First-principles data

We ran r2SCAN meta-GGA on In3Na3SeS5 (No. 157) (at 2 GPa) (remark: without LO-TO splitting) and found that its highest Γ-point phonon frequency is 292 cm⁻¹.